Calculated properties

Calculations on a (100)-oriented surface of GdPd2P2 [I4/mmm, #139] (4.1 Å slab) with DFT-r2SCAN yield a calculated bandgap of 0.00 eV.

Calculations on a (10-10)-oriented surface of Sc2InN3 [P-3m1, #164] (14.0 Å slab) with DFT-r2SCAN yield an ionization potential of 3.74 eV.

With PET-OMat-S (machine-learned potential), we obtain for CsCrS2 [R-3m, #166] a V/N of 23.3 Å3/atom.

With DFT-r2SCAN, we obtain for a neutral O interstitial (O_i) in rock-salt magnesium oxide (supercell of 54 atoms) a largest displacement magnitude among host-lattice atoms of 0.694 angstrom.

Calculations on TlGaGe2Te2 [R3m] with PET-OMAD-S+D3(BJ) (machine-learned potential) yield a heat of formation of -0.04 eV atom⁻¹.

Calculations on Li2SiGeTa2O10 [C2] with DFT-PBEsol yield a ρ of 5.364 g/cc, a mean nearest-neighbor separation of 1.786 angstrom, a lattice parameter along the a axis of 7.527 angstrom, a lattice parameter b of 8.040 angstrom, a c of 7.474 angstrom and a lattice angle β of the conventional cell of 119.4 deg.

Calculations on a (10-10)-oriented surface of C14 HfAl2 [P63/mmc, #194] (4.5 Å slab) with r²SCAN+D3(BJ) yield a work function Φ of 3.88 eV.

With PET-OMat-S (machine-learned potential), we obtain for the (11-20) surface of MnTe [P63/mmc] (6.2 Å film) (remark: not the ground state) a surface formation energy of 0.48 J/m2.

Calculations on TiSnPtSe6 [Cm] with PBE+D3(BJ) yield a V/N of 22.1 Å3/atom.

Calculations on a (001)-oriented surface of Li2MnCoAs2 [P-4m2, #115] (18.7 Å slab) with DFT-PBE (remark: doubtful) yield a surface formation energy of 0.34 J/m2.

Calculations on a (11-20)-oriented surface of GeSnPCl [R3m, #160] (7.8 Å slab) with DFT-PBEsol yield an ionization potential of 4.67 eV.

With LAK, we obtain for Cs2KGaCl6 [F-43m, #216] (remark: doubtful: it includes the strain energy of another functional's geometry) an excess enthalpy over a mechanical mixture of Fm-3m Cs3GaCl6 and Fm-3m K3GaCl6 of 48.31 meV/atom.